compound; space group; method; result
Sc2OCl3; No. 12; r2SCAN+rVV10; "average QTAIM charge of Sc 1.85 e; average QTAIM charge of O -1.44 e; average QTAIM charge of Cl -0.74 e"
ScMg4In5; No. 123; r2SCAN meta-GGA; resistivity × MFP, worst axis 26.7 ×10⁻¹⁶ Ω m²
RaLuSi4N7; No. 186; r2SCAN meta-GGA; "Lu 5d orbital occupancy per atom 1.4; occupied Lu 5d band center relative to the valence band maximum -3.15 eV; Lu 4f orbital occupancy per atom 14; occupied Lu 4f band center relative to the valence band maximum -2.55 eV; Si 3p orbital occupancy per atom 1.1; occupied Si 3p band center relative to the valence band maximum -4.85 eV"
SrAs2S4; No. 1; HSE06 hybrid DFT; calculated band gap 2.1 eV